According to r²SCAN+rVV10, a surface Si atom (bonded to 4 Ti and 2 Si, and to Al of the adsorbate; 0.1 Å below the adsorbate-free surface's top heavy atom) beside intact adsorbed AlMe2Cl on clean C54 TiSi2(001) surface (surface coverage 0.64 nm⁻²) (remark: the thin slab distorts; the surface is metastable, as it has a lower form; at best metastable, as a reacted form is lower) has a distance from Si to its nearest bonded Ti neighbour of 2.49 Å, a largest bonded Si–Ti distance of 2.82 Å, a smallest bonded Si–Si distance of 2.55 Å, a maximum Si–Si bond length of 2.62 Å and a d(Si–Al_ads) of 2.45 Å.